Calculated properties

PBE predicts that ScGaAl2N4 (space group Pm) (+3.6% shear deformation between [001] and [010]) has an effective mass of electrons of 0.31 m_e.
MACE-MPA-0 (machine-learned potential) predicts that CrMoN2 (space group P6_3/mmc) has a stiffness matrix element C44 of 200.8 GPa, a ν_VRH of 0.290, a speed of sound (longitudinal, polycrystalline) of 9.114 km s⁻¹, a transverse sound velocity v_t of the polycrystalline aggregate of 4.958 km s⁻¹ and an elastic Debye temperature θ_D of 782.4 K.